Q: What does r2SCAN give for Be on In's site next to Mg on In's site in zinc-blende InP (F-43m) (charge 0, Cs symmetry, local vibrational mode: the 11th highest of 11 found about its light atoms, in a phonon gap) (remark: the defect has a further local mode, which wasn't calculated; further local modes may be missing)?
A: The angle of the mode eigenvector to a ⟨110⟩ axis at the defect's magnesium atom is 3 deg.

Task: estimate the r2SCAN result for Ti on In's site next to interstitial O in bixbyite In2O3 (Ia-3) (charge -1, C1 symmetry, local vibrational mode: the highest of 4).
Answer: angle of the mode eigenvector to a ⟨110⟩ axis at the defect's oxygen atom 15 deg